Simulation summary

Crystal & Method & Shortest film–substrate distance [Å] & Interface dipole (ID) [eV] \\
\hline
SrRuO3 (100) [Pnma]/CaF2 (110) [Fm-3m] stack & r2SCAN+rVV10 & 2.12 & 3.38 \\
Cmcm YSi(001) on Fd-3m CoAl2O4(110) & r2SCAN+rVV10 & 2.14 & -1.06 \\
P63/mmc Ti3SiC2(0001) on I-42d AgAlS2(103) & r2SCAN+rVV10 & 2.38 & 0.21 \\
Ca (100) [Fm-3m]/MgRh2O4 (100) [Fd-3m] stack & r2SCAN+rVV10 & 2.08 & -2.64 \\
P42/mnm MoO2(100) on Fm-3m LiI(100) & r2SCAN+rVV10 & 1.97 & 0.08 \\
P63/mmc Nb2AlC(0001) on P4/nmm SnO(001) & r2SCAN+rVV10 & 2.78 & 0.62 \\
As2Te3 (001) [C2/m]/Si3Ge (110) [P-4m2] [diamond structure (100)] stack & r2SCAN+rVV10 & 2.41 & 0.45 \\
NiSi2 (110) [Fm-3m]/AgCuS (010) [Cmcm] stack & r2SCAN+rVV10 & 2.17 & -0.40 \\